DFT results

zincblende Zn₀.₆₇Mg₀.₃₃O with 12.5% Sc and 6.25% charge-compensating vacancies on the cation sublattice, stress-free, one quasi-random Zn23Mg16Sc6O48 cell
functional: r²SCAN+rVV10
effective coordination of O atoms: 3.7
average length of bonds to O: 1.970 Å

antipolar orthorhombic (Pbca) HfO₂ co-doped with 6.25 cat.% Al and 3.12 cat.% Mo, stress-free, one quasi-random Hf29Al2MoO64 cell
functional: r²SCAN+rVV10
effective coordination of O atoms: 3.4
average length of bonds to O: 2.108 Å

non-polar orthorhombic (Pbcn) Hf0.25Zr0.75O2 with Ti on 3.12% of the cation sites, stress-free, one quasi-random Zr24Hf7TiO64 cell
functional: r²SCAN+rVV10
effective coordination of O atoms: 2.9
average length of bonds to O: 2.086 Å

La-doped antipolar orthorhombic Pbca Hf₀.₇₅Zr₀.₂₅O₂ with 6.25% La on the cation sites and 1.56% charge-compensating O vacancies on the O sites, stress-free, one quasi-random Hf23Zr7La2O63 cell
functional: r²SCAN+rVV10
effective coordination of O atoms: 3.4
average length of bonds to O: 2.140 Å

Hf₀.₅Zr₀.₅O₂:Li (6.25 cat%) in the monoclinic P21/c phase with compensating V_O on 4.69% of sites, stress-free, one quasi-random Hf15Zr15Li2O61 cell
functional: r²SCAN+rVV10
effective coordination of O atoms: 3.4
average length of bonds to O: 2.121 Å

zinc-blende Zn₀.₆₇Mg₀.₃₃O doped with 8.33% Li on the cation sublattice and compensated by 4.17% vacancies on the O sublattice, stress-free, one quasi-random Zn28Mg16Li4O46 cell
functional: r²SCAN+rVV10
effective coordination of O atoms: 4.0
average length of bonds to O: 1.955 Å

t-phase ZrO₂ (space group P42/nmc) with 3.12 cation% Ba and 3.12 cation% W, stress-free, one quasi-random Zr30BaWO64 cell
functional: r²SCAN+rVV10
effective coordination of O atoms: 3.1
average length of bonds to O: 2.131 Å

ZrO₂ with the monoclinic P21/c structure and dual cation substitution by Mg (6.25%) and Ta (12.5%), stress-free, one quasi-random Zr26Ta4Mg2O64 cell
functional: r²SCAN+rVV10
effective coordination of O atoms: 3.4
average length of bonds to O: 2.124 Å